Simulation summary

TiSiO4 [Cmmm], -1.5% isotropic strain within the (001) plane by LDA -> theoretical VBM–CBM gap 1.0 eV
ilmenite-type SnMnO3, -0.75% isotropic strain within the (0001) plane by r2SCAN -> net magnetic moment μ 0.0 μB/atom
AlFe2Mn [I4/mmm] by PBEsol -> mean atomic volume 11 Å3/atom
MnTiSr2O6 [P4/mmm] by PBE (remark: not the ground state) -> net magnetic moment μ 0.3 μB/atom
PbSnSeTe [P4/mmm], +1.2% biaxial strain in the (001) plane by PET-OMat-S (machine-learned potential) -> mean atomic volume 33 Å3/atom
Ga5InN6 [Cm], +2% [100] uniaxial strain by PBEsol -> unit-cell parameter a 12.20 Å, lattice constant b 3.221 Å, lattice parameter c 7.669 Å, crystallographic density Dx 6.259 g/cm3, average distance from each atom to its closest neighbor 1.964 Å, shortest Ga–neighbor distance in the first coordination shell 1.930 Å
AgPd2V2Sb4 [I4/mmm] by PBE -> largest atomic spin magnetic moment 2.580 μB
Fe5Mn2 [R-3m], +3% [0001] uniaxial strain by MACE-MPA-0 (machine-learned potential) -> strain energy per atom 6.030 meV/atom, uniaxial tensile stress (negative in compression) 5.737 GPa
Co3V [I4/mmm] by PBEsol -> density of states within about 0.2 eV of the Fermi energy 1.134 states/eV per atom, mean Fermi speed 2.346 10⁵ m/s, spin polarization ratio near the Fermi energy -21.12 %, largest atomic spin magnetic moment 0.931 μB
Co2CdO3 [I-4m2] by MACE-MPA-0 (machine-learned potential) (remark: not the ground state) -> modulus of rigidity (Hill average) 24.87 GPa, VRH Young's modulus 69.81 GPa, elastic tensor component C11 176.3 GPa, elastic tensor component C12 72.60 GPa, elastic tensor component C13 109.1 GPa, elastic tensor component C33 150.8 GPa
VNbN2 [Imm2] by MACE-MPA-0 (machine-learned potential) -> energy relative to the Pmm2 ordering 1.729 meV/atom
WTiO5 [Pm], -2% isotropic strain within the (001) plane by PET-OMat-S (machine-learned potential) -> mean atomic volume 12 Å3/atom